Calculated properties

We ran r²SCAN on NbVGeC (space group P-3m1, no. 164) and found that its bulk modulus B0 is 195 GPa.